DFT results

RbYS2 [R-3m]; r2SCAN+rVV10; calculated least direct gap 3.32 eV
Sr<sub>2</sub>CrF<sub>6</sub> [I4/mmm]; r2SCAN+U; largest atomic moment 3.06 μB; magnetisation 0.00 T; lead of parallel spins over the best other order -18.4 meV per magnetic atom